DFT results

* wurtzite AlN (space group P63mc), C on N's site next to O on N's site, charge +1, spin 1/2, about C1 symmetry, nucleus: Al with 3 N at 1.88 to 1.90 Å and 1 C at 1.95 Å, 1.95 Å from the atom with the most spin: PBEsol on HSE06 geometries quadrupole coupling constant C$_{Q}$(²⁷Al) 3.65 MHz, Voronoi atomic spin population ρ 0.006 electrons
* sapphire (alumina), defect pair of F at the O position and F at the O position ($\mathrm{F_{O}}$–$\mathrm{F_{O}}$), charge +1, spin 1/2, about C2 symmetry, nucleus: Al with 4 O at 1.80 to 1.99 Å, with the most spin, mean of 2 alike: HSE06 (remark: this charge is never the stable one) quadrupole coupling constant C$_{Q}$(²⁷Al) -1.90 MHz, EFG asymmetry (V$_{xx}$ − V$_{yy}$)/V$_{zz}$ 0.48, Voronoi atomic spin population ρ 0.228 electrons, spin-up minus spin-down s occupation in the atom's PAW sphere 0.064 electrons, PAW-sphere p spin population of the atom 0.055 electrons, atomic d spin population ρ$_{d}$ (PAW sphere) 0.013 electrons